Compound	Symmetry	Case	Theory	Result
tetragonal BaMg₂Au₃	#123	-	PET-OMat-S (machine-learned potential)	G_VRH 20.15 GPa; VRH-averaged elastic modulus E 53.68 GPa; c11 63.07 GPa; c12 39.42 GPa; c13 46.33 GPa; c33 108.9 GPa
hexagonal Au₅Cu	#189	(10-10) face, 8.5 Å thick	PET-OMat-S (machine-learned potential)	surface energy σ 0.90 J/m2
La4Ni3Sb8	P-4m2	neutral Sb vacancy (site 3 of 4), 30-atom cell	PBEsol+DMFT	largest paramagnetic-state d-shell local moment at long times 0.097 Bohr magnetons; largest instantaneous d-electron local moment 0.967 Bohr magnetons
monoclinic Ti₆AsPO	#8	-	DFT-r2SCAN	electronic DOS in a window of about ±0.4 eV centered on the Fermi energy 0.639 states/eV per atom; enthalpy of mixing ΔH_mix from the C2/m end members Ti₆As₂O and Ti₆P₂O 1.159 meV per atom
monteponite (cadmium oxide)	-	Te substitutional on Cd, 12.5% Te doping	DFT-PBEsol	electronic DOS in a window of about ±0.4 eV centered on the Fermi energy 0.120 states/eV per atom
tetragonal LuCrO₄	#141	(110) face, 4.9 Å thick	DFT-HSE06	calculated E_g 2.41 eV
cubic Mg₄As₃	#220	Pb substitutional on Mg, 1 in every 16 substituted	DFT-PBEsol	electronic DOS in a window of about ±0.4 eV centered on the Fermi energy 0.482 states/eV per atom
cubic NbPdCu₄	#216	neutral Nb vacancy defect, 24-atom supercell	DFT-PBEsol	electronic DOS in a window of about ±0.4 eV centered on the Fermi energy 0.480 states/eV per atom